Calculated properties

Crystal, Space group, System, Functional, Remark, Result
orthorhombic NbSiC2, "Pmn21, no. 31", "neutral C vacancy defect (VC) (next to 3 Nb and 1 Si), 32-atom cell, chemical potentials of the pure elements", vdW-DF-C09, doubtful: it includes the strain energy of another functional's geometry, defect formation energy 0.91 eV
trigonal LaYCu2O4(11-20) surface, "P-3m1, no. 164", thickness t = 7.3 Å, HSE, -, calculated band gap 3.47 eV
B2 RhZn(110) surface, -, thickness t = 18.9 Å, HSE, -, work function 4.78 eV
tetragonal RbBe4As3, "P4/mmm, no. 123", "neutral Rb vacancy defect (VRb), 32-atom cell, chemical potentials of the pure elements", GGA-PBEsol, -, defect formation energy 1.84 eV
monoclinic Tl5Cl3Br2(010) surface, "C2/m, no. 12", thickness t = 8.8 Å, HSE, -, mean distance to the nearest neighbour 3.016 Å; distance between the film's outermost nuclei 7.212 Å; shortest distance between two atoms 2.895 Å
trigonal Mg3PdGa2Al3, "P31m, no. 157", "neutral Ga vacancy defect (VGa), 27-atom cell, chemical potentials of the pure elements", MACE-MPA-0 (machine-learned potential), -, defect formation energy 0.99 eV
tetragonal La2Pd3TiGe4, "P-4m2, no. 115", "neutral Pd vacancy defect (VPd) (4-fold site), 30-atom cell, chemical potentials of the pure elements", r2SCAN+rVV10, -, defect formation energy 2.76 eV
tetragonal V8Cr, "I4/mmm, no. 139", -, GGA-PBEsol, -, volume 12.7 Å³ per atom
tetragonal TaNbPd12Zn2, "I4/mmm, no. 139", -, PET-MAD-S 1.6 (machine-learned potential), -, bulk modulus 158 GPa
tetragonal La5Ag2Sb, "I4/mcm, no. 140", "Cu substitutional on Ag (CuAg), 1/8 substitution", r²SCAN, -, density of states within about 0.4 eV of the Fermi level 1.136 states/eV per atom
rhombohedral Mo6BiSe8, "R-3, no. 148", "W substitutional on Mo (WMo), 1/12 substitution", GFN1-xTB (tight binding), -, density of states within about 0.4 eV of the Fermi level 0.828 states/eV per atom
Rb2TeO2F4, I4/m, "neutral Rb vacancy, 36-atom cell", r²SCAN, -, calculated widest gap near the Fermi level 4.033 eV; calculated gap between filled and empty levels 0.000 eV
monoclinic Pd5AuAl6, "P2/m, no. 10", -, r²SCAN, -, shortest distance between two atoms 2.607 Å
Cu2CdSnS2Se2, Fmm2, "Pb substituting for Sn, 1 in 4", optB86b-vdW, doubtful: it includes the strain energy of another functional's geometry, substitution energy 0.77 eV
orthorhombic Sc5BiSe4(100) surface, "Immm, no. 71", thickness t = 7.8 Å, r2SCAN+SOC, -, surface energy 0.85 J/m²
hexagonal TiCuAl, "P-6m2, no. 187", "neutral antisite Cu on the Al sublattice (CuAl), 36-atom supercell", HISS, -, density of states within about 0.4 eV of the Fermi level 0.534 states/eV per atom